The reaction [C4H9O3P]H* + HfCp2Me2 → [C4H9O3P]Hf(C5H5)2Me* + CH4 (HfCp2Me2 = bis(cyclopentadienyl)dimethylhafnium) at a full inhibitor layer of butylphosphonic acid (bound by BuPO3H2 + OH* → PC4H10O3* + H2O; 3.4 per nm²) on amorphous SiO2 with 4.1 OH/nm² (1.45 nm² cell) was studied in r²SCAN+rVV10 (remark: not checked against measurements; one patch of a glass that a learned potential made; the slab has a lower form), where its transition-state energy (relative to the separated reactants) equals -0.14 eV, its activation barrier (from the adsorbed state) equals 0.70 eV, its reaction energy (from the separated reactants to the adsorbed products) equals -2.02 eV and its reaction energy (from the separated reactants to the separated products) equals -2.11 eV.

Within r2SCAN, a dangling bond of N3≡Ga• type near the SiO2 interface with both polar faces of GaN (0.7 Å into the GaN from interface 1, the Ga face, (0001), of GaN against SiO2, total charge 0, reaction: Ga-H + H′2 → Ga-H′ + HH′) (remark: one path at one site in one model; an end point may not be fully relaxed; more than one step, with one saddle converged; not checked against measurements) is found to have a forward barrier of 0.69 eV.

Within RPBE//rev-vdW-DF2, the reaction cyclo[CCCHCHCHCH]* → CCHCHCHCHC* on Si-terminated C54-TiSi2(111) (remark: not checked against measurements) is found to have a reaction energy (each species adsorbed separately) of 1.25 eV.

Within DD-PBE0 on HSE06 geometries, interstitial W in monoclinic HfO2 (P21/c) (charge -1, spin 1/2, about C1 symmetry, nucleus: O with 3 Hf at 2.13 to 2.21 Å and 1 W at 2.14 Å, 2.14 Å from the atom with the most spin) (remark: the sign means little, as η is near 1) is found to have a quadrupole coupling eQVzz/h of ¹⁷O of -2.64 MHz.

An H atom (of a hydroxyl; nearest O at 0.980 and 1.87 Å; its O has Zn at 2.08 Å (which has 5 O), In at 2.24 Å (5 O), Zn at 2.26 Å (5 O)) at interstitial H (charge -1; as a hydroxyl; nearest metals Zn at 2.5 Å, Zn at 2.6 Å, In at 2.6 Å, In at 2.6 Å and In at 2.8 Å) in amorphous oxide of In and Zn in the atomic ratio 2:1 was studied in LAK on r²SCAN geometries (remark: such values missed their lab check, which had only other elements; a learned potential made the glass; it may ionize in a larger cell; metals trap two of the electrons, and in HSE06 such forms are almost never as stable as charge +1; includes a lasting rearrangement of the glass), where its quadrupole coupling C_Q of ²H equals 0.247 MHz and its field-gradient asymmetry η equals 0.05.

A random O atom in low-density non-crystalline InGaZnO4 (mass density 5.24 g/cm³) (defect-free) was studied in r²SCAN with a full core hole (remark: such values missed their lab check; a learned potential made the glass), where its centroid of the O K-edge absorption (over 528 to 548 eV, with 1 eV broadening, calibrated to ZnO's measured peak, mean over the 3 sites where it's bonded to 2 Ga and 1 Zn) equals 538.75 eV, its centroid of the O K-edge absorption (over 528 to 548 eV, with 1 eV broadening, calibrated to ZnO's measured peak, mean over the 3 sites where it's bonded to 2 In and 2 Zn) equals 538.44 eV, its centroid of the O K-edge absorption (over 528 to 548 eV, with 1 eV broadening, calibrated to ZnO's measured peak, mean over the 3 sites where it's bonded to 1 In and 2 Ga) equals 538.43 eV and its centroid of the O K-edge absorption (over 528 to 548 eV, with 1 eV broadening, calibrated to ZnO's measured peak, mean over the 8 sites where it's bonded to 1 In, 1 Ga and 1 Zn) equals 538.43 eV.

Within RPBE on r²SCAN+rVV10 geometries, one Re atom on free-standing pristine graphene (remark: the same calculation in r2SCAN+rVV10 missed its lab check; a second code binds it more weakly) is found to have a binding energy (at its deepest site, against the free atom, positive if bound) of -0.55 eV and an energy relative to the free atom (at the transition state for passing through) of 5.90 eV.

gaseous Mn(hfac)2 (hfac: hexafluoroacetylacetonato) was studied in r²SCAN-D4//PBE0-D3(BJ), where its energy of the quartet relative to the sextet equals 18.2 kJ/mol.